{"compound": "Nb8Al", "space_group": "I4/mmm", "method": "r2SCAN", "density of states within about 0.2 eV of the Fermi energy [states/eV per atom]": 1.025}
{"compound": "rhombohedral manganese zirconium fluoride MnZrF₆", "space_group": "R-3, no. 148", "method": "PBEsol+SOC", "maximum local spin moment [μB]": 4.575, "largest single-atom μ_orb (magnitude) [μB]": 0.001}
{"compound": "monoclinic tin selenide SnSe₂", "space_group": "P2₁/c, no. 14", "method": "rSCAN", "computed bandgap energy [eV]": 1.87, "measured": "SnSe2 (phase not stated): band gap 1.0 eV (single crystal, indirect)"}
{"compound": "trigonal PtSSe", "space_group": "P3m1, no. 156", "system": "uniaxially strained by +0.5% along [11-20]", "method": "rev-vdW-DF2", "density of states within about 0.4 eV of the Fermi energy [states/eV per atom]": 0.263, "strain-induced change in total energy [meV per atom]": 0.210, "uniaxial stress (+ tensile, − compressive) [GPa]": 0.651}